NaTlTeCl6 (P-31c, No. 163) / r2SCAN+rVV10 shifted to the HSE06 gap / refractive index at long wavelengths 2.04 / electronic permittivity 4.18 / refractive index at 589 nm 2.18 / birefringence at long wavelengths 0.017 / birefringence at 589 nm 0.023 / Abbe number 9.3
lithium cobalt oxide (Li5Co3O8) (C2/m, No. 12) / r2SCAN+U shifted to the HSE06 gap / refractive index at long wavelengths 2.46 / electronic permittivity 6.06 / refractive index at 589 nm 2.77 / birefringence at long wavelengths 0.395 / birefringence at 589 nm 0.677 / onset of direct absorption at 1 per μm 2.32 eV
lanthanum molybdenum oxide (La2MoO6) (I4_1/acd, No. 142) / r2SCAN shifted to the HSE06 gap / refractive index at long wavelengths 2.08 / electronic permittivity 4.35 / refractive index at 589 nm 2.14 / birefringence at long wavelengths 0.070 / birefringence at 589 nm 0.080 / Abbe number 28
thallium protactinium neptunium oxide (TlPaNpO6) (Imma, No. 74) / r2SCAN shifted to the HSE06 gap / refractive index at long wavelengths 2.02 / electronic permittivity 4.09 / refractive index at 589 nm 2.08 / birefringence at long wavelengths 0.035 / birefringence at 589 nm 0.042 / Abbe number 23
LaTiOSe2 (C2/m, No. 12) / r2SCAN shifted to the HSE06 gap / refractive index at long wavelengths 2.87 / electronic permittivity 8.24 / refractive index at 589 nm 3.02 / birefringence at long wavelengths 0.318 / birefringence at 589 nm 0.649 / onset of direct absorption at 1 per μm 1.65 eV
thallium yttrium bismuth sulfide (Tl2YBiS4) (P2/m, No. 10) / r2SCAN+rVV10 shifted to the HSE06 gap / refractive index at long wavelengths 3.04 / electronic permittivity 9.23 / refractive index at 589 nm 3.59 / birefringence at long wavelengths 0.083 / birefringence at 589 nm 0.222 / onset of direct absorption at 1 per μm 1.91 eV
Na3Mn2SbO6 (C2/m, No. 12) / r2SCAN+U shifted to the HSE06 gap / refractive index at long wavelengths 1.82 / electronic permittivity 3.31 / refractive index at 589 nm 1.85 / birefringence at long wavelengths 0.074 / birefringence at 589 nm 0.084 / onset of direct absorption at 1 per μm 3.89 eV
iron ruthenium iodide (Fe2RuI8) (C2/m, No. 12) / r2SCAN+U+rVV10 shifted to the HSE06 gap / refractive index at long wavelengths 2.53 / electronic permittivity 6.41 / refractive index at 589 nm 2.84 / birefringence at long wavelengths 0.498 / birefringence at 589 nm 1.608 / onset of direct absorption at 1 per μm 1.67 eV